Computed values

rock-salt RaO, substitutional Y impurity at the Ra site, 1 in every 16 substituted / MS-B86bl (remark: doubtful: it includes the strain energy of another functional's geometry) / substitution energy: -0.8 eV
CoPdNi2 (space group P4/mmm), (110) surface, 5.4 Å film / PBEsol / computed VBM–CBM gap: 0.0 eV
orthorhombic H3InNF3 (space group Aem2) / SevenNet-l3i5 (machine-learned potential) / atomic volume: 12 Å³ per atom
Hf6IrSb2 (space group P31m), In substituting for Sb, 1 in 6 / TM / density of states within about 0.4 eV of the Fermi energy: 0.694 states/eV per atom
tetragonal Cu2InGa5P4S4 (space group I-42m) / r2SCAN / calculated density: 4.362 g/cc / nearest-neighbor distance averaged over all atoms: 2.339 angstrom / a: 5.444 angstrom / c-axis lattice parameter: 21.65 angstrom / mean In–neighbor distance (4 nearest neighbors): 2.499 angstrom / mean Ga–neighbor distance (4 nearest neighbors): 2.345 angstrom
delafossite PdCoO2 (space group R-3m) / PBEsol+DMFT / max. long-lived d moment (PM state): 0.090 μ_B / max. instantaneous d moment: 1.032 μ_B
monoclinic Mn6N (space group C2/m), neutral antisite Mn on the N sublattice, supercell of 28 atoms / SCAN / density of states within about 0.4 eV of the Fermi energy: 1.066 states/eV per atom
monoclinic SnMoSe3Te (space group Pm), nanosheet, number of layers: 2 / r2SCAN+rVV10 (remark: doubtful) / work function φ: 5.6 eV
Sb2Se2Te (space group R3m), Ge substituting for Sb (next to 6 Se), 1 in 14 / r2SCAN+D3(BJ) / a: 4.083 angstrom / c-axis lattice parameter: 29.59 angstrom / ⟨dNN⟩ (dopant site, 6-fold coordination): 2.870 angstrom / relative variation of the volume per atom: -1.311 %
tetragonal Ba4InO(001) surface (space group I41/a), 18.0 Å thin film / PBEsol / E_surf: 0.4 J/m2
tetragonal NbMoN (space group P4/nmm) / TM / density of states within about 0.2 eV of the Fermi energy: 0.301 states/eV per atom
Ni3AuSb8 (space group R-3) / PET-OMat-S (machine-learned potential) / enthalpy of formation: -0.1 eV atom⁻¹